Computed values

Calculations on an O atom (bonded to 4 Zn; 2.56 Å from the defect) at an O vacancy holding two H (charge +2; as one H on metal and a hydroxyl; the missing O was bonded to 4 Zn; nearest metals Zn at 1.8 Å, Zn at 1.9 Å, Zn at 2.1 Å, Zn at 2.4 Å and Zn at 3.4 Å) in amorphous oxide of Ga and Zn in the atomic ratio 1:2 with HSE06 on r2SCAN geometries (remark: such values missed their lab check; a learned potential made the glass; the sign means little, as η is near 1) yield a ¹⁷O quadrupolar coupling constant C_Q of 2.06 MHz.
With LAK on r2SCAN geometries, we obtain for an O atom (bonded to 3 In and 1 Zn at 1.94 to 2.42 Å) in amorphous oxide of In and Zn in the atomic ratio 1:1 (defect-free, quenched sample 5) (remark: such values missed their lab check; a learned potential made the glass) a ¹⁷O quadrupolar coupling constant C_Q of 3.98 MHz.
With r2SCAN with semicore states, we obtain for an O atom (bonded to 2 In and 1 Zn at 1.88 to 2.09 Å) in amorphous In-Ga-Zn-O (In:Ga:Zn = 2:1:3) (defect-free, quenched sample 7) (remark: such values missed their lab check; a learned potential made the glass) a ¹⁷O quadrupolar coupling constant C_Q of 4.34 MHz.
With r2SCAN, we obtain for an O atom (bonded to 4 Zn; to 3 Zn without the defect; 3.25 Å from the defect) at an O vacancy holding two H (charge +2; as one H on metal and a hydroxyl; the missing O was bonded to 4 Zn; nearest metals Zn at 1.9 Å, Zn at 1.9 Å, Zn at 2.1 Å, Zn at 3.2 Å and Zn at 3.4 Å) in amorphous oxide of In and Zn in the atomic ratio 1:3 (remark: such values missed their lab check; a learned potential made the glass) a ¹⁷O quadrupolar coupling constant C_Q of -2.02 MHz and an EFG tensor asymmetry of 0.67.